Computed values

According to r²SCAN, GaInMg2La in No. 107 has a per-atom electron population of the occupied La(5d) states of 2.2, a centre of gravity of the occupied La 5d states with respect to the Fermi energy of -1.76 eV, a per-atom electron population of the occupied La(4f) states of 0.1, a centre of gravity of the occupied La 4f states with respect to the Fermi energy of -1.22 eV, a per-atom electron population of the occupied In(5s) states of 1.3 and a centre of gravity of the occupied In 5s states with respect to the Fermi energy of -5.88 eV.

According to r²SCAN, PdRh4La2Ge3 in No. 115 has a per-atom electron population of the occupied La(5d) states of 2.0, a centre of gravity of the occupied La 5d states with respect to the Fermi energy of -2.71 eV, a per-atom electron population of the occupied La(4f) states of 0.2, a centre of gravity of the occupied La 4f states with respect to the Fermi energy of -1.90 eV, a per-atom electron population of the occupied Rh(4d) states of 8.4 and a centre of gravity of the occupied Rh 4d states with respect to the Fermi energy of -2.64 eV.

At the r²SCAN level, Pt4La2Ge3P in No. 115 shows a per-atom electron population of the occupied Ge(4s) states of 1.4, a centre of gravity of the occupied Ge 4s states with respect to the Fermi energy of -9.21 eV, a per-atom electron population of the occupied Ge(4p) states of 2.8, a centre of gravity of the occupied Ge 4p states with respect to the Fermi energy of -3.78 eV, a per-atom electron population of the occupied P(3p) states of 3.5 and a centre of gravity of the occupied P 3p states with respect to the Fermi energy of -4.65 eV.

At the r2SCAN+rVV10 level, Rb2PdSb2 in Cmcm shows a per-atom electron population of the occupied Rb(4p) states of 6.0, a DOS-weighted average of E − E_VBM over occupied Rb 4p states of -11.84 eV, a per-atom electron population of the occupied Pd(4d) states of 9.4, a DOS-weighted average of E − E_VBM over occupied Pd 4d states of -2.14 eV, a per-atom electron population of the occupied Sb(5s) states of 1.7 and a DOS-weighted average of E − E_VBM over occupied Sb 5s states of -8.57 eV.

According to r2SCAN+rVV10, vacancy-ordered double perovskite rubidium hexabromoplatinate(IV) has a per-atom electron population of the occupied Rb(4p) states of 6.0, a DOS-weighted average of E − E_VBM over occupied Rb 4p states of -9.20 eV, a per-atom electron population of the occupied Pt(5d) states of 8.3, a DOS-weighted average of E − E_VBM over occupied Pt 5d states of -3.34 eV, a per-atom electron population of the occupied Br(4p) states of 5.4 and a DOS-weighted average of E − E_VBM over occupied Br 4p states of -1.58 eV.

At the r²SCAN level, Hf3Sc2Si4 in No. 14 shows a per-atom electron population of the occupied Sc(3d) states of 1.9, a centre of gravity of the occupied Sc 3d states with respect to the Fermi energy of -1.68 eV, a per-atom electron population of the occupied Hf(5d) states of 3.3, a centre of gravity of the occupied Hf 5d states with respect to the Fermi energy of -2.19 eV, a per-atom electron population of the occupied Si(3p) states of 3.1 and a centre of gravity of the occupied Si 3p states with respect to the Fermi energy of -2.95 eV.

According to r2SCAN+rVV10, Ni2TaTe2S in No. 11 has a per-atom electron population of the occupied Ni(3d) states of 8.9, a centre of gravity of the occupied Ni 3d states with respect to the Fermi energy of -1.92 eV, a per-atom electron population of the occupied Ta(5d) states of 4.1, a centre of gravity of the occupied Ta 5d states with respect to the Fermi energy of -3.07 eV, a per-atom electron population of the occupied Te(5s) states of 1.8 and a centre of gravity of the occupied Te 5s states with respect to the Fermi energy of -11.60 eV.

According to r²SCAN, CaSO4 in Pmn21 has a per-atom electron population of the occupied S(3p) states of 1.2, a DOS-weighted average of E − E_VBM over occupied S 3p states of -6.08 eV, a per-atom electron population of the occupied O(2p) states of 5.0 and a DOS-weighted average of E − E_VBM over occupied O 2p states of -2.78 eV.

At the r²SCAN level, Zn17NbZr in No. 160 shows a per-atom electron population of the occupied Zr(4d) states of 3.9, a centre of gravity of the occupied Zr 4d states with respect to the Fermi energy of -2.01 eV, a per-atom electron population of the occupied Nb(4d) states of 5.1, a centre of gravity of the occupied Nb 4d states with respect to the Fermi energy of -1.93 eV, a per-atom electron population of the occupied Zn(3d) states of 10 and a centre of gravity of the occupied Zn 3d states with respect to the Fermi energy of -8.10 eV.

According to r²SCAN, Y3Ru2Rh in Cmmm has a per-atom electron population of the occupied Y(4d) states of 2.0, a centre of gravity of the occupied Y 4d states with respect to the Fermi energy of -1.96 eV, a per-atom electron population of the occupied Ru(4d) states of 7.5, a centre of gravity of the occupied Ru 4d states with respect to the Fermi energy of -1.46 eV, a per-atom electron population of the occupied Rh(4d) states of 8.4 and a centre of gravity of the occupied Rh 4d states with respect to the Fermi energy of -2.20 eV.

At the r²SCAN level, Cd2Ge3O8 in C2/m shows a per-atom electron population of the occupied O(2p) states of 5.1 and a DOS-weighted average of E − E_VBM over occupied O 2p states of -2.73 eV.

At the r²SCAN level, K3EuAs2O8 in No. 11 shows a per-atom electron population of the occupied K(3p) states of 6.0, a DOS-weighted average of E − E_VBM over occupied K 3p states of -11.48 eV, a per-atom electron population of the occupied Eu(5d) states of 1.2, a DOS-weighted average of E − E_VBM over occupied Eu 5d states of -2.90 eV, a per-atom electron population of the occupied Eu(4f) states of 6.2 and a DOS-weighted average of E − E_VBM over occupied Eu 4f states of -0.89 eV.

At the r2SCAN+rVV10 level, C18H10Cl2N4O4 in No. 2 shows a per-atom electron population of the occupied C(2p) states of 2.6, a DOS-weighted average of E − E_VBM over occupied C 2p states of -5.52 eV, a per-atom electron population of the occupied H(1s) states of 0.7, a DOS-weighted average of E − E_VBM over occupied H 1s states of -6.08 eV, a per-atom electron population of the occupied O(2p) states of 4.2 and a DOS-weighted average of E − E_VBM over occupied O 2p states of -5.26 eV.

According to r2SCAN+U, PaFeTlO5 in No. 2 has a per-atom electron population of the occupied Pa(6d) states of 1.6, a DOS-weighted average of E − E_VBM over occupied Pa 6d states of -3.88 eV, a per-atom electron population of the occupied Pa(5f) states of 1.5, a DOS-weighted average of E − E_VBM over occupied Pa 5f states of -2.46 eV, a per-atom electron population of the occupied O(2p) states of 4.8 and a DOS-weighted average of E − E_VBM over occupied O 2p states of -2.80 eV.

At the r²SCAN level, SnZr2Hf in No. 123 shows a per-atom electron population of the occupied Sn(5p) states of 3.1 and a centre of gravity of the occupied Sn 5p states with respect to the Fermi energy of -3.14 eV.

According to r²SCAN, Ba5Sr3 in Pmm2 has a per-atom electron population of the occupied Ba(5p) states of 6.0 and a centre of gravity of the occupied Ba 5p states with respect to the Fermi energy of -14.66 eV.

At the r²SCAN level, Sn6In12Ag in No. 148 shows a per-atom electron population of the occupied Sn(5s) states of 1.6, a centre of gravity of the occupied Sn 5s states with respect to the Fermi energy of -6.52 eV, a per-atom electron population of the occupied Sn(5p) states of 2.3 and a centre of gravity of the occupied Sn 5p states with respect to the Fermi energy of -3.15 eV.

According to r²SCAN, Al12RuY4 in No. 229 has a per-atom electron population of the occupied Y(4d) states of 2.5, a centre of gravity of the occupied Y 4d states with respect to the Fermi energy of -2.31 eV, a per-atom electron population of the occupied Ru(4d) states of 7.8, a centre of gravity of the occupied Ru 4d states with respect to the Fermi energy of -2.36 eV, a per-atom electron population of the occupied Al(3p) states of 2.1 and a centre of gravity of the occupied Al 3p states with respect to the Fermi energy of -3.05 eV.

At the r²SCAN level, Zr3RuRh2Ga3 in P-62m shows a per-atom electron population of the occupied Ga(4s) states of 1.1, a centre of gravity of the occupied Ga 4s states with respect to the Fermi energy of -6.92 eV, a per-atom electron population of the occupied Ga(4p) states of 2.2 and a centre of gravity of the occupied Ga 4p states with respect to the Fermi energy of -2.87 eV.

According to r2SCAN+rVV10, Cs2KTe3 in Cmcm has a per-atom electron population of the occupied Cs(5p) states of 6.0, a centre of gravity of the occupied Cs 5p states with respect to the Fermi energy of -9.05 eV, a per-atom electron population of the occupied K(3p) states of 6.0, a centre of gravity of the occupied K 3p states with respect to the Fermi energy of -14.41 eV, a per-atom electron population of the occupied Te(5s) states of 1.9 and a centre of gravity of the occupied Te 5s states with respect to the Fermi energy of -10.40 eV.

At the r²SCAN level, ZnSnS3O12 in No. 161 shows a per-atom electron population of the occupied S(3p) states of 1.2, a DOS-weighted average of E − E_VBM over occupied S 3p states of -6.22 eV, a per-atom electron population of the occupied O(2p) states of 4.9 and a DOS-weighted average of E − E_VBM over occupied O 2p states of -2.98 eV.

According to r²SCAN, WNb6Ta3 in No. 11 has a per-atom electron population of the occupied Ta(5d) states of 3.9, a centre of gravity of the occupied Ta 5d states with respect to the Fermi energy of -1.67 eV, a per-atom electron population of the occupied Nb(4d) states of 4.3, a centre of gravity of the occupied Nb 4d states with respect to the Fermi energy of -1.76 eV, a per-atom electron population of the occupied W(5d) states of 4.9 and a centre of gravity of the occupied W 5d states with respect to the Fermi energy of -1.93 eV.

According to r²SCAN, Ga2Co2YLa in No. 164 has a per-atom electron population of the occupied Co(3d) states of 7.8, a centre of gravity of the occupied Co 3d states with respect to the Fermi energy of -1.94 eV, a per-atom electron population of the occupied Ga(4s) states of 1.2, a centre of gravity of the occupied Ga 4s states with respect to the Fermi energy of -6.47 eV, a per-atom electron population of the occupied Ga(4p) states of 2.4 and a centre of gravity of the occupied Ga 4p states with respect to the Fermi energy of -2.05 eV.

At the r2SCAN+rVV10 level, PtNiTe3 in No. 166 shows a per-atom electron population of the occupied Te(5p) states of 4.1 and a centre of gravity of the occupied Te 5p states with respect to the Fermi energy of -3.90 eV.